Calculated properties

At the r2SCAN level, Cl at a vacancy of W near W on Si's site in pentatungsten trisilicide (I4/mcm) (replacing one 8h Si atom) (remark: not checked against measurements) shows a formation energy relative to that of Cl on Si's site, at the 8h Si site of -0.22 eV.